Compound  Method  Workfunction [eV]
L10-ordered MnGa(201) surface  r²SCAN  4.30